Relaxed structures from a DFT study of interstitial H in amorphous In-Sn-Zn oxide (In:Sn:Zn = 4:1:1)

They can include metastable forms and reference structures, such as a clean host or a free molecule. Learned potentials proposed many of the starting structures, and made any amorphous part.

A periodic cell (HIn40O90Sn10Zn10, charge -1), relaxed in r2SCAN:
151
Lattice="12.4676 0 0 0 12.4676 0 0 0 12.4676" pbc="T T T"
In 6.816 0.088 0.178
O 4.574 0.034 0.723
Sn 4.171 2.067 0.77
O 1.122 7.328 0.834
In 5.799 9.082 0.926
O 2.056 1.827 0.95
In 10.52 3.488 1.017
O 7.109 10.694 1.043
O 12.443 12.077 1.028
O 3.709 4.14 1.116
O 9.709 9.161 1.193
O 2.654 10.668 1.214
Sn 10.779 10.842 1.216
O 6.804 4.428 1.345
In 1.035 9.481 1.523
O 12.172 4.824 1.595
O 8.996 6.666 1.583
In 1.655 3.887 1.818
O 7.668 0.751 1.992
O 11.174 1.852 2.074
In 4.914 5.271 2.385
O 3.824 7.014 2.375
In 0.681 0.874 2.496
Zn 9.513 1.089 2.526
Zn 1.945 6.788 2.48
O 4.728 2.117 2.668
Sn 8.019 5.321 2.733
In 3.989 11.465 2.678
O 5.033 9.595 2.757
O 11.978 10.152 2.812
O 9.713 4.234 2.886
O 11.488 7.349 2.926
Sn 9.617 8.14 2.938
O 9.747 11.597 2.895
In 7.58 11.061 3.022
O 6.428 6.449 3.138
O 1.377 2.642 3.422
O 1.708 8.554 3.362
O 7.822 8.994 3.357
In 6.585 1.753 3.505
O 2.595 0.272 3.628
In 11.614 5.385 3.611
O 1.393 5.354 3.652
O 5.79 12.087 3.793
In 3.767 8.422 4.019
O 7.309 3.849 4.179
O 4.113 4.351 4.168
O 8.981 6.61 4.234
O 8.61 1.528 4.313
In 3.366 2.172 4.298
In 12.446 8.434 4.514
In 11.185 11.236 4.521
O 0.078 0.414 4.614
O 10.294 9.151 4.737
In 7.045 7.625 4.795
O 3.447 10.48 4.773
O 11.466 3.746 4.926
In 9.31 3.461 5.071
Zn 0.378 2.353 5.269
O 7.604 11.03 5.344
O 5.33 2.025 5.387
Sn 2.566 5.128 5.357
O 3.173 7.009 5.467
In 5.443 10.684 5.465
In 1.886 11.715 5.502
O 11.87 6.623 5.561
O 5.352 8.593 5.601
In 5.791 4.109 5.719
O 0.339 10.188 5.674
O 2.208 3.101 5.846
In 8.247 0.436 6.034
O 6.435 6.048 6.058
In 9.97 7.165 6.2
O 10.098 11.831 6.299
O 9.598 5.052 6.512
O 8.132 8.053 6.612
In 8.97 9.979 6.562
O 2.916 0.608 6.785
O 9.363 2.101 6.82
In 11.691 4.688 6.885
O 4.081 4.803 6.853
O 1.304 5.212 7.035
In 4.713 6.921 7.034
In 4.976 0.985 7.218
O 12.076 2.616 7.326
O 5.235 11.376 7.374
O 10.529 8.92 7.535
In 10.99 0.852 7.643
O 7.102 3.839 7.558
Zn 7.733 5.785 7.607
O 0.238 12.208 7.644
O 7.074 0.868 7.708
In 12.368 10.1 7.817
In 2.726 3.509 7.974
O 2.214 10.608 8.058
O 3.147 7.524 8.318
Sn 8.215 2.377 8.514
O 4.58 2.551 8.552
O 8.144 10.281 8.562
In 2.045 0.181 8.698
O 5.975 6.275 8.69
In 1.342 6.41 8.818
O 9.162 6.497 8.799
O 0.461 8.389 8.842
Zn 9.02 8.42 8.891
Zn 5.728 4.223 9.024
O 11.85 5.056 9.027
Sn 3.216 9.304 9.09
O 1.592 2.227 9.203
In 6.18 11.029 9.222
O 9.578 0.736 9.272
Zn 12.155 3.043 9.293
O 9.735 3.37 9.456
O 2.697 4.915 9.507
O 5.171 9.159 9.498
O 11.454 10.761 9.747
O 4.49 12.24 10.047
O 6.99 2.665 10.077
Sn 10.051 5.262 10.154
In 9.27 11.164 10.228
Zn 5.143 1.661 10.305
In 5.674 7.087 10.546
In 11.755 8.675 10.59
O 9.513 9.014 10.686
O 11.948 1.663 10.848
O 0.926 6.894 10.825
O 7.331 11.877 10.758
Zn 9.983 1.855 10.937
O 2.475 9.56 10.907
O 1.776 12.433 10.869
O 5.63 4.776 10.987
O 3.634 2.538 11.324
In 12.236 11.955 11.345
In 1.533 2.152 11.352
In 3.507 4.79 11.413
O 8.407 5.398 11.351
O 10.837 6.873 11.44
O 11.194 4.328 11.637
O 3.957 6.838 11.671
Zn 2.375 7.831 11.798
In 3.403 11.312 11.782
Sn 7.225 3.775 11.888
O 1.472 4.319 12.136
O 6.828 7.862 12.075
H 4.761 9.87 12.112
O 10.124 11.915 12.059
Sn 0.021 5.814 12.244
In 8.906 7.622 12.208
O 12.182 9.812 12.329
O 6.036 2.089 12.37
O 8.924 2.656 12.359

A periodic cell (HIn40O90Sn10Zn10, charge -1), relaxed in HSE06:
151
Lattice="12.4676 0 0 0 12.4676 0 0 0 12.4676" pbc="T T T"
In 6.811 0.091 0.184
O 4.569 0.04 0.725
Sn 4.178 2.067 0.772
O 1.123 7.324 0.831
O 2.064 1.826 0.937
In 5.804 9.121 0.888
In 10.521 3.497 1.024
O 12.434 12.09 1.027
O 3.708 4.131 1.122
O 7.105 10.71 1.061
O 9.717 9.164 1.21
O 2.647 10.677 1.206
Sn 10.795 10.832 1.223
O 6.81 4.438 1.343
In 1.047 9.476 1.529
O 12.188 4.825 1.592
O 8.96 6.69 1.592
In 1.656 3.871 1.801
O 7.662 0.75 1.999
O 11.169 1.865 2.072
In 4.909 5.261 2.395
O 3.812 6.983 2.403
In 0.68 0.876 2.485
Zn 9.513 1.083 2.536
Zn 1.932 6.785 2.489
O 4.739 2.117 2.664
Sn 8.015 5.324 2.732
O 4.999 9.574 2.71
In 3.996 11.454 2.669
O 11.997 10.163 2.809
O 9.713 4.258 2.877
O 11.469 7.343 2.939
Sn 9.606 8.141 2.943
O 9.759 11.593 2.893
In 7.592 11.058 3.029
O 6.422 6.417 3.166
O 1.389 2.632 3.402
O 1.703 8.551 3.37
O 7.826 9.004 3.383
In 6.581 1.739 3.51
O 2.615 0.272 3.619
In 11.629 5.387 3.61
O 1.395 5.337 3.659
O 5.796 12.061 3.792
In 3.771 8.413 4.011
O 7.319 3.851 4.191
O 4.115 4.342 4.174
O 8.967 6.62 4.229
O 8.596 1.538 4.322
In 3.37 2.179 4.282
In 12.437 8.443 4.507
In 11.191 11.233 4.524
O 0.093 0.4 4.593
O 10.304 9.158 4.721
In 7.039 7.618 4.798
O 3.462 10.473 4.762
O 11.463 3.755 4.923
In 9.308 3.473 5.075
Zn 0.38 2.358 5.254
O 5.319 2.029 5.384
Sn 2.569 5.121 5.355
O 7.603 11.041 5.362
O 3.19 6.991 5.458
In 5.446 10.679 5.475
In 1.898 11.704 5.457
O 11.87 6.64 5.556
O 5.352 8.595 5.584
In 5.796 4.115 5.716
O 0.347 10.192 5.679
O 2.214 3.098 5.839
In 8.246 0.446 6.034
O 6.418 6.057 6.073
In 9.972 7.174 6.17
O 10.088 11.844 6.28
O 9.619 5.069 6.497
O 8.146 8.057 6.596
In 8.961 9.989 6.568
O 2.901 0.564 6.784
O 9.351 2.115 6.819
O 4.079 4.795 6.845
In 11.691 4.689 6.885
O 1.301 5.215 7.031
In 4.695 6.912 7.038
In 4.962 0.983 7.206
O 12.058 2.611 7.323
O 5.261 11.392 7.376
O 10.524 8.937 7.511
In 10.962 0.859 7.641
O 7.102 3.855 7.564
Zn 7.721 5.806 7.621
O 7.068 0.905 7.681
O 0.182 12.192 7.676
In 12.366 10.085 7.831
In 2.734 3.517 7.972
O 2.193 10.601 8.105
O 3.127 7.558 8.3
Sn 8.205 2.389 8.509
O 4.572 2.536 8.541
O 8.156 10.291 8.571
In 1.982 0.181 8.67
O 5.947 6.283 8.701
In 1.343 6.417 8.816
O 9.153 6.492 8.822
O 0.404 8.366 8.859
Zn 9.055 8.423 8.888
Zn 5.733 4.217 9.03
O 11.838 5.05 9.023
Sn 3.239 9.318 9.1
O 1.605 2.228 9.193
In 6.19 11.026 9.238
O 9.569 0.748 9.268
Zn 12.176 3.05 9.283
O 9.711 3.386 9.455
O 2.699 4.918 9.497
O 5.179 9.167 9.486
O 11.452 10.751 9.774
O 6.992 2.667 10.078
O 4.53 12.22 10.091
Sn 10.05 5.263 10.162
In 9.277 11.159 10.242
Zn 5.14 1.655 10.303
In 5.683 7.066 10.563
In 11.747 8.678 10.617
O 9.517 9.003 10.695
O 11.963 1.669 10.845
O 0.935 6.869 10.826
O 7.346 11.855 10.78
Zn 9.991 1.894 10.915
O 2.51 9.549 10.913
O 1.767 12.429 10.851
O 5.635 4.765 10.995
In 1.547 2.136 11.342
O 3.638 2.538 11.332
In 3.506 4.779 11.404
O 8.412 5.391 11.358
In 12.229 11.96 11.351
O 10.846 6.869 11.452
O 11.191 4.339 11.648
O 3.959 6.814 11.654
Zn 2.38 7.815 11.791
In 3.393 11.323 11.781
Sn 7.23 3.773 11.893
O 1.476 4.311 12.132
O 6.833 7.876 12.065
H 4.764 9.867 12.078
O 10.139 11.884 12.069
Sn 0.03 5.807 12.241
In 8.909 7.62 12.213
O 12.195 9.807 12.347
O 6.041 2.089 12.378
O 8.934 2.677 12.358
